First-principles data

At the r2SCAN level, Ni5Zn2Ge (space group No. 139) shows an orbital-resolved DOS at EF for Ni 3d (eV⁻¹ per Ni atom) of 0.62, an orbital-resolved DOS at EF for Zn 3d (eV⁻¹ per Zn atom) of 0.015, an orbital-resolved DOS at EF for Ge 4s (eV⁻¹ per Ge atom) of 0.064 and an orbital-resolved DOS at EF for Ge 4p (eV⁻¹ per Ge atom) of 0.28.
At the r2SCAN level, Ag3Bi4O12 (space group No. 204) shows an orbital-resolved DOS at EF for Ag 4d (eV⁻¹ per Ag atom) of 0.25, an orbital-resolved DOS at EF for Bi 6s (eV⁻¹ per Bi atom) of 0.17, an orbital-resolved DOS at EF for Bi 6p (eV⁻¹ per Bi atom) of 0.053 and an orbital-resolved DOS at EF for O 2p (eV⁻¹ per O atom) of 0.22.